Relaxed structures from a DFT study of these cases:
- bulk polar (Pca21) Hf0.5Zr0.5O2; ordered alloy, stress-free
- bulk rutile RuO2; stress-free
- a shorted capacitor of polar (Pca21) Hf0.5Zr0.5O2 (001) between O-ended RuO2(100) electrodes; 8 cation planes thick, ordered alloy, rutile RuO2 strained to fit the film, abrupt single-domain model

They can include metastable forms, forms that only their symmetry keeps from distorting, and reference structures, such as a clean host or a free molecule. Many lattices were held, and may come from another functional. Learned potentials proposed many of the starting structures, and made any amorphous part.

A periodic stack of film and electrode (24 Hf, 162 O, 30 Ru and 24 Zr atoms), relaxed in r2SCAN+rVV10 with its third lattice vector free:
240
Lattice="5.2453 0 0 0.0046 15.1053 0 -1.4683 0.7124 32.5448" pbc="T T T"
Hf 0.187 10.019 0.047
Zr 2.669 12.688 0.141
O 3.485 1.057 0.723
O 0.766 1.666 0.669
O 1.024 6.805 0.71
O 3.632 11.029 0.685
O 0.945 11.743 0.767
O 3.612 6.183 0.915
O 4.097 3.715 1.044
O 1.465 4.159 1.078
O 1.488 14.193 1.127
O 4.288 8.692 1.171
O 4.168 13.722 1.228
O 1.663 9.137 1.261
Hf 0.228 2.746 2.438
Zr 2.906 0.069 2.534
Zr 2.918 5.048 2.512
Hf 0.347 12.809 2.542
Hf 0.384 7.718 2.562
Zr 3.011 10.124 2.573
O 2.028 1.791 3.084
O 2.159 11.88 3.119
O 4.681 1.037 3.175
O 4.731 6.035 3.219
O 2.096 6.763 3.224
O 4.785 11.081 3.19
O 3.981 3.675 3.693
O 1.325 4.084 3.695
O 4.061 8.704 3.738
O 4.031 13.769 3.743
O 1.379 14.197 3.737
O 1.415 9.142 3.766
Zr 2.567 2.708 5.024
Hf -0.022 5.05 5.04
Hf -0.035 15.134 5.042
Zr 2.623 7.741 5.075
Hf 0.009 10.083 5.059
Zr 2.624 12.798 5.063
O 3.415 0.962 5.611
O 3.45 11.029 5.611
O 0.83 11.832 5.644
O 0.805 1.754 5.657
O 3.458 5.997 5.672
O 0.824 6.775 5.685
O 4.152 3.651 6.259
O 1.514 4.103 6.26
O 4.175 8.705 6.273
O 1.529 9.133 6.284
O 4.163 13.744 6.273
O 1.513 14.185 6.27
Hf 0.321 2.727 7.561
Zr 2.95 5.04 7.575
Hf 0.323 7.747 7.56
Zr 2.951 10.106 7.566
Hf 0.331 12.811 7.555
Zr 2.941 15.146 7.576
O 4.748 0.972 8.126
O 2.112 1.799 8.128
O 2.11 6.805 8.145
O 4.758 11.048 8.129
O 2.124 11.869 8.111
O 4.732 6.011 8.186
O 4.035 3.655 8.816
O 1.395 4.111 8.809
O 4.037 8.703 8.781
O 1.389 9.138 8.79
O 4.046 13.737 8.789
O 1.397 14.187 8.796
Zr 2.579 2.707 10.122
Hf -0.031 5.021 10.086
Zr 2.602 7.742 10.058
Hf -0.021 10.093 10.05
Zr 2.604 12.797 10.077
Hf -0.021 15.13 10.071
O 3.39 0.907 10.547
O 0.764 1.804 10.611
O 3.405 10.994 10.565
O 0.789 11.856 10.614
O 3.426 5.981 10.656
O 0.801 6.785 10.672
O 1.47 4.129 11.349
O 4.145 8.694 11.284
O 1.504 9.134 11.298
O 4.143 13.724 11.309
O 1.498 14.195 11.31
O 4.148 3.657 11.368
Hf 0.312 7.752 12.543
Zr 2.94 10.107 12.536
Zr 2.936 5.054 12.586
Hf 0.342 12.812 12.56
Zr 2.958 15.172 12.559
Hf 0.346 2.723 12.654
O -0.413 0.874 12.925
O 2.246 1.942 12.903
O -0.44 10.974 12.986
O 2.197 11.944 12.986
O -0.507 6.001 13.164
O 2.11 6.834 13.152
O 4.028 8.678 13.784
O 1.398 9.142 13.809
O 4.104 13.736 13.824
O 1.441 14.234 13.818
O 4.034 3.694 13.919
O 1.444 4.219 13.892
Hf -0.061 10.094 14.93
O 0.626 2.054 14.958
Zr 2.62 12.83 14.999
Hf -0.007 15.241 14.984
O 3.275 0.834 15.139
Zr 2.539 2.755 15.09
Hf -0.075 5.084 15.072
Zr 2.547 7.725 15.075
O 0.681 11.984 15.202
O 3.318 10.929 15.258
O 0.623 6.942 15.537
O 3.339 5.907 15.579
O 4.066 8.694 16.254
O 1.457 9.284 16.332
O 4.124 13.765 16.336
O 1.434 14.304 16.342
O 1.32 4.285 16.482
O 4.07 3.76 16.622
O 2.115 1.946 17.116
O -0.371 1.005 17.177
Hf 0.369 12.624 17.174
Zr 3.008 15.312 17.242
Zr 3.006 10.259 17.326
O 2.327 12.159 17.29
Hf 0.322 7.979 17.45
O -0.307 10.783 17.436
O 2.153 7.091 17.501
Hf 0.327 2.794 17.633
Zr 2.78 5.243 17.566
O -0.463 6.098 17.993
O 3.834 8.645 18.801
O 1.958 3.458 18.939
O 0.262 5.374 18.983
O 0.118 13.238 19.13
O 1.968 10.534 19.204
O 3.552 15.475 19.295
O -0.686 2.885 19.541
O 0.903 8.079 19.574
O 2.865 5.656 19.762
O 1.045 0.534 19.858
O 2.746 13.099 19.884
O -0.685 10.775 20.072
Ru 2.93 3.757 20.44
Ru -0.649 1.136 20.471
Ru 1.155 6.317 20.458
Ru -0.704 8.866 20.46
Ru 2.83 11.324 20.537
Ru 1.087 13.812 20.521
O 1.314 4.525 21.322
O -0.484 7.066 21.297
O 3.044 2.051 21.379
O 2.989 9.52 21.464
O 1.249 12.082 21.487
O -0.464 14.56 21.509
O 0.382 1.996 21.941
O 3.903 4.545 21.928
O 2.11 7.04 21.967
O 0.327 9.508 22.039
O 2.13 14.583 22.028
O 3.815 12.051 22.105
Ru 2.014 1.274 22.831
Ru 0.283 3.777 22.772
Ru 3.755 6.314 22.79
Ru 1.948 8.787 22.872
Ru 0.193 11.298 22.904
Ru 3.705 13.824 22.922
O 0.131 5.576 23.633
O 3.609 0.532 23.72
O 1.899 3.063 23.664
O 3.575 8.051 23.714
O 1.796 10.547 23.756
O 0.056 13.055 23.777
O -0.709 3.055 24.254
O 2.745 5.583 24.278
O 0.932 8.069 24.341
O 0.999 15.594 24.272
O -0.845 10.556 24.363
O 2.676 13.06 24.352
Ru -0.564 1.278 25.133
Ru 2.928 3.819 25.115
Ru 1.112 6.292 25.156
Ru -0.694 8.784 25.211
Ru 2.79 11.29 25.229
Ru 1.084 13.824 25.189
O 3.103 2.06 25.966
O 1.313 4.53 25.998
O -0.518 7.003 26.039
O -0.495 14.6 26.032
O 2.925 9.508 26.079
O 1.19 12.059 26.112
O 2.155 14.628 26.545
O 0.498 2.034 26.561
O 3.943 4.499 26.618
O 2.085 6.995 26.672
O 0.291 9.534 26.695
O 3.805 12.051 26.672
Ru 2.138 1.315 27.394
Ru 0.338 3.771 27.469
Ru 3.725 6.246 27.516
Ru 1.885 8.758 27.55
Ru 3.688 13.865 27.476
Ru 0.121 11.305 27.578
O 3.707 15.633 28.331
O 1.968 3.06 28.353
O 0.12 5.515 28.392
O 3.476 7.991 28.419
O 1.728 10.498 28.447
O -0.036 13.099 28.393
O 1.133 15.662 28.758
O -0.673 2.959 28.904
O -0.997 10.507 28.945
O 2.53 13.17 28.905
O 2.747 5.477 28.984
O 0.817 8.03 29.018
Ru -0.426 1.164 29.783
Ru 2.647 11.444 29.835
Ru 0.974 14.053 29.795
Ru 3.039 3.727 29.853
Ru 1.123 6.257 29.867
Ru -0.811 8.77 29.872
O 3.294 1.91 30.685
O -0.484 6.98 30.74
O 1.143 12.337 30.701
O 1.445 4.478 30.774
O -0.598 14.637 30.888
O 0.69 1.924 30.992
O 2.798 9.687 30.958
O -1.389 12.065 30.962
O 2.24 7.045 31.139
O -1.135 4.417 31.188
O 0.076 9.666 31.304
O 2.036 14.718 31.313
Zr 0.965 3.362 32.511
Hf 3.722 6.011 32.489
Zr 1.345 8.524 32.522
Hf 3.599 15.814 32.499

A periodic stack of film and electrode (24 Hf, 162 O, 30 Ru and 24 Zr atoms), relaxed in r2SCAN+rVV10 with its third lattice vector free:
240
Lattice="5.2453 0 0 0.0046 15.1053 0 0.959 1.5774 32.7904" pbc="T T T"
O 3.29 6.044 0.618
O 0.548 11.539 0.572
O 3.651 1.108 0.652
O 3.236 11.207 0.72
O 0.662 6.542 0.813
O 0.996 1.365 0.924
O 1.62 13.841 0.875
O 1.33 3.965 1.081
O 1.805 8.719 1.119
O 4.003 3.608 1.193
O 4.326 13.943 1.226
O 4.489 9.137 1.37
Zr 2.783 15.059 2.18
Hf 0.203 12.693 2.308
Hf 0.151 2.582 2.414
Zr 2.716 5.029 2.401
Hf 0.177 7.725 2.446
Zr 2.919 10.086 2.433
O 1.888 1.587 3.245
O 4.466 6.064 3.195
O 1.897 11.701 3.162
O 4.442 1.083 3.303
O 1.863 6.656 3.256
O 4.515 11.175 3.319
O 1.15 3.977 3.642
O 3.786 13.786 3.649
O 1.164 14.074 3.571
O 3.779 3.719 3.699
O 3.884 8.674 3.735
O 1.257 9.084 3.651
Zr 2.5 2.579 4.901
Hf 5.084 5.003 4.902
Zr 2.513 12.71 4.857
Hf 5.099 15.048 4.873
Zr 2.496 7.676 4.956
Hf 5.132 10.041 4.953
O 3.38 6.026 5.749
O 3.386 11.055 5.727
O 3.422 1.002 5.805
O 0.764 1.552 5.774
O 0.733 6.628 5.757
O 0.788 11.651 5.779
O 4.108 3.663 6.231
O 1.455 3.96 6.189
O 4.091 8.696 6.234
O 1.443 9.011 6.217
O 4.108 13.712 6.211
O 1.473 14.04 6.185
Hf 5.425 2.613 7.439
Zr 2.784 4.973 7.447
Hf 5.454 12.724 7.446
Hf 5.412 7.667 7.468
Zr 2.799 10.064 7.453
Zr 2.812 15.061 7.454
O 1.902 1.602 8.28
O 4.501 6.057 8.33
O 1.898 6.639 8.258
O 4.557 11.089 8.258
O 1.906 11.699 8.314
O 4.516 1.027 8.358
O 1.186 3.971 8.743
O 3.838 8.708 8.725
O 1.207 9.015 8.74
O 3.822 3.659 8.776
O 3.856 13.729 8.779
O 1.206 14.07 8.78
Zr 2.494 2.585 9.994
Hf 5.096 4.959 9.987
Zr 2.511 7.647 9.967
Hf 5.134 10.05 9.96
Zr 2.487 12.745 10.018
Hf 5.099 15.06 10.031
O 3.407 11.07 10.739
O 0.75 1.588 10.832
O 0.755 6.588 10.795
O 3.391 0.974 10.89
O 3.431 6.049 10.91
O 0.807 11.628 10.92
O 4.1 8.704 11.196
O 4.088 3.645 11.336
O 1.449 3.952 11.278
O 1.438 8.969 11.258
O 4.099 13.704 11.355
O 1.461 14.07 11.358
Zr 2.745 10.098 12.416
Hf 5.424 2.594 12.548
Zr 2.754 4.943 12.534
Hf 5.355 7.629 12.463
Hf 5.491 12.764 12.599
Zr 2.863 15.058 12.647
O 1.805 6.598 13.248
O 4.501 11.129 13.343
O 4.603 0.969 13.44
O 1.932 1.642 13.357
O 1.908 11.672 13.422
O 4.342 6.19 13.637
O 3.784 8.748 13.627
O 1.135 3.997 13.828
O 1.177 8.939 13.78
O 3.805 3.648 13.895
O 3.932 13.67 13.933
O 1.29 14.086 13.938
Zr 2.571 7.585 14.892
Hf 5.111 10.02 14.906
Zr 2.434 2.596 15.136
Hf 4.976 4.896 15.165
Zr 2.507 12.7 15.202
Hf 5.083 14.974 15.246
O 3.391 0.949 15.796
O 1.115 6.328 15.889
O 1.024 11.348 15.916
O 3.992 8.767 16.053
O 0.93 1.325 16.249
O 3.69 11.228 16.188
O 1.132 3.824 16.296
O 3.712 6.29 16.282
O 1.374 8.781 16.313
O 3.815 3.698 16.491
O 3.921 13.744 16.521
O 1.276 13.811 16.464
Hf 5.193 7.627 17.344
Zr 2.298 5.198 17.439
Hf 5.205 12.296 17.48
Zr 2.619 9.892 17.564
Zr 2.527 15.196 17.631
Hf 5.442 2.638 17.796
O 5.74 5.98 18.343
O 3.919 1.288 18.363
O 3.698 8.476 18.512
O 1.652 11.393 18.45
O 1.879 3.564 18.627
O 4.247 11.01 18.807
O 5.25 13.71 18.824
O 1.011 8.589 18.912
O 1.134 1.079 18.974
O 2.687 13.772 19.134
O 2.877 6.018 19.213
O 4.508 3.592 19.333
Ru 4.662 9.362 20.035
Ru 2.842 11.947 20.032
Ru 1.211 6.818 20.068
Ru 1.103 14.427 20.122
Ru 4.659 1.79 20.214
Ru 2.904 4.27 20.197
O 3.041 10.14 20.833
O 4.851 7.603 20.877
O 3.059 2.509 21.016
O 1.3 5.074 20.963
O 1.314 12.692 20.965
O 4.768 15.147 21.002
O 5.675 10.153 21.442
O 2.186 7.61 21.484
O 3.915 12.622 21.473
O 5.667 2.539 21.634
O 3.92 5.063 21.586
O 2.15 15.14 21.557
Ru 2.036 9.394 22.326
Ru 5.527 4.327 22.436
Ru 3.794 6.871 22.356
Ru 5.513 11.891 22.374
Ru 3.753 14.373 22.426
Ru 2.024 1.784 22.467
O 5.394 6.118 23.237
O 3.653 8.654 23.191
O 1.901 11.164 23.218
O 1.898 3.587 23.284
O 5.37 13.648 23.285
O 3.632 16.133 23.32
O 1.023 8.649 23.82
O 4.513 11.14 23.838
O 4.521 3.569 23.917
O 2.781 6.128 23.854
O 2.744 13.654 23.89
O 1.007 16.168 23.934
Ru 2.905 4.337 24.735
Ru 1.159 6.873 24.692
Ru 4.646 9.368 24.685
Ru 2.916 11.881 24.712
Ru 4.631 1.792 24.781
Ru 1.142 14.392 24.765
O 4.772 7.592 25.534
O 3.03 10.096 25.537
O 3.024 2.548 25.614
O 1.294 5.103 25.56
O 1.321 12.613 25.577
O 4.774 15.122 25.654
O 5.662 2.548 26.211
O 3.895 5.086 26.198
O 2.145 7.618 26.176
O 5.646 10.121 26.154
O 3.938 12.603 26.205
O 2.165 15.08 26.256
Ru 5.534 4.345 27.024
Ru 3.752 6.862 27.027
Ru 2.005 9.413 27.02
Ru 5.599 11.911 27.042
Ru 2.008 1.767 27.08
Ru 3.773 14.335 27.144
O 3.592 8.646 27.798
O 1.872 3.583 27.866
O 5.38 6.134 27.872
O 1.946 11.15 27.967
O 5.442 13.642 27.999
O 3.647 16.144 27.955
O 4.508 3.562 28.461
O 2.734 6.177 28.536
O 0.969 8.655 28.496
O 4.592 11.195 28.453
O 1.005 16.105 28.55
O 2.806 13.582 28.7
Ru 2.893 4.341 29.279
Ru 4.529 9.441 29.277
Ru 4.676 1.817 29.368
Ru 1.076 6.921 29.367
Ru 3.021 11.741 29.508
Ru 1.197 14.347 29.491
O 4.691 7.73 30.009
O 2.887 2.495 30.08
O 1.351 5.09 30.226
O 2.938 9.9 30.273
O 4.68 15.074 30.255
O 1.597 12.648 30.64
O 4.101 4.761 30.774
O 5.571 10.17 30.763
O 5.455 2.415 30.85
O 4.118 12.406 31.006
O 1.786 7.483 31.15
O 1.86 15.198 31.07
O 2.755 2.471 31.49
O 1.39 4.875 31.624
O 4.062 5.936 31.645
O 4.66 15.159 31.695
O 5.008 9.668 31.976
Zr 3.004 13.802 32.147
Zr 3.014 8.756 32.174
Hf 5.593 11.729 32.378
O 2.313 10.677 32.58
Hf 0.996 16.585 32.57
Zr 3.412 4.145 32.705
Hf 5.936 6.561 32.748
